Compound  Symmetry  Theory  Remark  Result
Ti3HfSi2C6  P3m1, no. 156  PET-OMat-S (machine-learned potential)  -  Hill-averaged shear modulus GH 56.92 GPa; E_VRH 153.1 GPa; second-order elastic constant C11 275.5 GPa; second-order elastic constant C12 109.9 GPa; second-order elastic constant C13 108.2 GPa; second-order elastic constant C33 274.3 GPa
ScInAu2O6  P2/m  DFT (PBEsol)  -  Hill-averaged shear modulus GH 51.12 GPa; E_VRH 137.6 GPa; Voigt-Reuss-Hill Poisson ratio ν_VRH 0.346; polycrystalline P-wave velocity 5.106 km s⁻¹; S-wave velocity of the polycrystalline material 2.479 km s⁻¹
BaC2N2Se2  C2/c, no. 15  DFT (PBEsol)  -  Hill-averaged shear modulus GH 8.86 GPa; E_VRH 22.99 GPa; Voigt-Reuss-Hill Poisson ratio ν_VRH 0.297; polycrystalline P-wave velocity 2.900 km s⁻¹; S-wave velocity of the polycrystalline material 1.559 km s⁻¹
Hf3S4Se2  P3m1, no. 156  MACE-MPA-0+D3(BJ) (machine-learned potential)  -  Hill-averaged shear modulus GH 24.66 GPa; E_VRH 61.09 GPa; second-order elastic constant C11 138.2 GPa; second-order elastic constant C12 25.45 GPa; second-order elastic constant C13 8.23 GPa; second-order elastic constant C33 45.08 GPa
Ga5Al2NAs6  R3m  DFT (PBEsol)  -  Hill-averaged shear modulus GH 30.14 GPa; E_VRH 79.67 GPa; second-order elastic constant C11 109.8 GPa; second-order elastic constant C12 69.88 GPa; second-order elastic constant C13 39.29 GPa; second-order elastic constant C33 154.2 GPa
Ga3BN3As  P3m1  DFT (PBEsol)  -  Hill-averaged shear modulus GH 104.2 GPa; E_VRH 258.1 GPa; second-order elastic constant C11 322.8 GPa; second-order elastic constant C12 103.0 GPa; second-order elastic constant C13 64.48 GPa; second-order elastic constant C33 372.9 GPa
CaMnAs  P4/nmm  HSE06+D3(BJ)  doubtful  Hill-averaged shear modulus GH 51.72 GPa; E_VRH 123.5 GPa; second-order elastic constant C11 136.4 GPa; second-order elastic constant C12 43.15 GPa; second-order elastic constant C13 29.32 GPa; second-order elastic constant C33 129.7 GPa
CaSb2HfO6  R3, no. 146  DFT (PBEsol)  -  Hill-averaged shear modulus GH 24.26 GPa; E_VRH 58.83 GPa; second-order elastic constant C11 103.8 GPa; second-order elastic constant C12 49.75 GPa; second-order elastic constant C13 3.33 GPa
InZnAg2  I-4m2, no. 119  MACE-MPA-0 (machine-learned potential)  -  Hill-averaged shear modulus GH 12.97 GPa; E_VRH 36.51 GPa; second-order elastic constant C11 76.01 GPa; second-order elastic constant C12 63.52 GPa; second-order elastic constant C13 55.04 GPa; second-order elastic constant C33 93.84 GPa
TiZrHfN3  P-6m2, no. 187  PET-MAD-S 1.6 (machine-learned potential)  -  Hill-averaged shear modulus GH 178.1 GPa; E_VRH 429.0 GPa; second-order elastic constant C11 493.5 GPa; second-order elastic constant C12 109.6 GPa; second-order elastic constant C13 101.9 GPa; second-order elastic constant C33 567.8 GPa
PtBaK2O4  I-4m2, no. 119  MACE-MPA-0 (machine-learned potential)  -  Hill-averaged shear modulus GH 19.24 GPa; E_VRH 50.79 GPa; second-order elastic constant C11 102.1 GPa; second-order elastic constant C12 50.64 GPa; second-order elastic constant C13 18.62 GPa; second-order elastic constant C33 65.59 GPa
GaNiTa  I4mm, no. 107  MACE-MPA-0 (machine-learned potential)  -  Hill-averaged shear modulus GH 79.07 GPa; E_VRH 208.0 GPa; second-order elastic constant C11 262.5 GPa; second-order elastic constant C12 147.8 GPa; second-order elastic constant C13 147.8 GPa; second-order elastic constant C33 276.9 GPa
Zn4AuZr  P6/mmm, no. 191  PET-MAD-S 1.6 (machine-learned potential)  -  Hill-averaged shear modulus GH 48.33 GPa; E_VRH 126.5 GPa; second-order elastic constant C11 186.0 GPa; second-order elastic constant C12 80.14 GPa; second-order elastic constant C13 71.47 GPa; second-order elastic constant C33 176.7 GPa
GaAl3Au4Mg4  P-43m, no. 215  PET-OMAD-S (machine-learned potential)  -  Hill-averaged shear modulus GH 24.71 GPa; E_VRH 66.67 GPa; highest Γ-point phonon frequency of the simulation cell 277.6 1/cm; alloy formation enthalpy from the F-43m parent compounds MgAuGa and MgAuAl 0.053 meV/atom; Voigt-Reuss-Hill Poisson ratio ν_VRH 0.349; polycrystalline P-wave velocity 3.826 km s⁻¹
Cd2NaCsSb2  P-3m1, no. 164  SevenNet-l3i5 (machine-learned potential)  -  Hill-averaged shear modulus GH 9.26 GPa; E_VRH 23.73 GPa; second-order elastic constant C11 41.89 GPa; second-order elastic constant C12 19.08 GPa; second-order elastic constant C13 9.55 GPa; second-order elastic constant C33 19.13 GPa
PbBaI  R-3m, no. 166  rVV10  -  Hill-averaged shear modulus GH 8.33 GPa; E_VRH 21.97 GPa; second-order elastic constant C11 35.44 GPa; second-order elastic constant C12 19.53 GPa; second-order elastic constant C13 15.48 GPa; second-order elastic constant C33 20.50 GPa